DFT results

Pd<sub>3</sub>Pt<sub>2</sub>NiGe<sub>3</sub> (space group Pm, monoclinic); DFT (r2SCAN); computed band gap 0.00 eV
AgCu<sub>2</sub>Sn (space group P-6m2, hexagonal); PET-OMAD-S (machine-learned potential); lowest optical phonon at the zone centre (negative if imaginary) 96.25 cm⁻¹
rock salt ZrC; optB88-vdW; density of states within about 0.2 eV of the Fermi level 0.151 states/eV per atom; mean Fermi velocity 5.628 10⁵ m/s
ordered Sc<sub>0.5</sub>Al<sub>0.5</sub>N (space group P3m1, trigonal), (11-20) slab, 10.0 Å thin film; WC (remark: doubtful: it includes the strain energy of another functional's geometry); surface energy 1.64 J/m²
ZrTiN2 (space group R-3m), Mo substituting for Ti, 1 in 7; DFT (PBEsol) (remark: doubtful: it includes the strain energy of another functional's geometry); substitution energy 2.86 eV
Zr10Al3Sb3 (space group P-62m); vdW-DF; density of states within about 0.4 eV of the Fermi level 0.662 states/eV per atom
Ti<sub>2</sub>CN (space group Pmmn, orthorhombic); DFT (r2SCAN) (remark: doubtful: it includes the strain energy of another functional's geometry); formation energy -1.53 eV per atom
AgO (space group P4<sub>2</sub>/mmc, tetragonal), Li<sub>Ag</sub> center, 6.25% Li substitution; DFT (PBEsol); lattice constant a 3.196 Å; lattice constant c 5.466 Å; mean distance from the doped site to its 4 nearest neighbours 2.054 Å; change in volume per atom -2.103 %
ordered Ga<sub>0.75</sub>Al<sub>0.25</sub>N (space group P3m1, trigonal); DFT (PBE); computed widest gap near the Fermi level 2.144 eV; computed gap between filled and empty levels 2.144 eV; vs measured: Ga0.75Al0.25N (alloy): optical gap 4.2 eV (film, nanostructure, 10 K, approximate absorption edge, waveguide layer in GaN quantum dot heterostructure, photoluminescence excitation)
Ti2HfCN2 (space group P3m1), P substituting for N (next to 3 Hf and 3 Ti), 25% P; DFT (r2SCAN); density of states within about 0.4 eV of the Fermi level 0.312 states/eV per atom
ordered Si<sub>0.75</sub>Ge<sub>0.25</sub> (space group P-4m2, tetragonal); WC; shear modulus (Hill average) 58.80 GPa; Young's modulus (Hill average) 144.3 GPa; elastic constant C11 174.5 GPa; elastic constant C12 32.17 GPa; elastic constant C13 58.38 GPa; elastic constant C33 146.6 GPa
Zn2AsBr (space group R3m, rhombohedral), (11-20)-oriented surface, thickness t = 6.1 Å; DFT-LDA; mean distance to the nearest neighbour 2.357 Å; distance between the film's outermost nuclei 4.651 Å; shortest distance between two atoms 2.299 Å
BaCaHfTiO<sub>6</sub> (space group I-4, tetragonal); hybrid DFT (HSE06) (remark: doubtful: it includes the strain energy of another functional's geometry); energy of mixing from BaCaTi2O6 and BaCaHf2O6 in the I-42m structure 4.704 meV/atom
W3MoO12 (space group P4mm), V substituting for W (site 3 of 3), 1 in 6; DFT (PBEsol) (remark: doubtful: the moment doesn't fit the electron count, so bands are partly filled on this k-mesh); computed gap between filled and empty levels 0.000 eV
TaNb<sub>2</sub>P<sub>3</sub> (space group P-6m2, hexagonal); LAK; density of states within about 0.4 eV of the Fermi level 0.205 states/eV per atom
In2PAs (space group R3m), (11-20) surface, 8.6 Å film; DFT (PBE); ionization energy 5.07 eV
1T-TiSe<sub>2</sub>, In<sub>Ti</sub> center, on 1 of 9 sublattice sites; rVV10; density of states within about 0.4 eV of the Fermi level 0.358 states/eV per atom
orthorhombic PtSi, Sn<sub>Si</sub> center, 25% Sn substitution; DFT (PBEsol); density of states within about 0.4 eV of the Fermi level 0.259 states/eV per atom
Co<sub>2</sub>AlPb<sub>2</sub> (space group P-3m1, trigonal); RPBE; density of states within about 0.2 eV of the Fermi level 0.836 states/eV per atom
TaRu2Al (space group P4/mmm); DFT (PBE); density of states within about 0.4 eV of the Fermi level 0.266 states/eV per atom
Al<sub>3</sub>PAs<sub>2</sub> (space group P3m1, trigonal), (11-20) slab, 9.9 Å thin film; HSE03; ionization energy 5.81 eV
ordered PbSe<sub>0.125</sub>S<sub>0.875</sub>, ultrathin sheet; revTPSS; electron affinity 2.74 eV
ordered Al<sub>0.25</sub>In<sub>0.75</sub>P (space group P-43m, cubic), neutral P<sub>i</sub> center, supercell of 32 atoms; DFT (PBEsol); largest shift of a host atom 1.292 Å
LuTlAsCl (space group R3m, rhombohedral), ultrathin sheet, 2 ML; PBE+D3(BJ); mean distance to the nearest neighbour 2.818 Å; height between the outermost atoms 13.07 Å; mean spacing of the layers 8.121 Å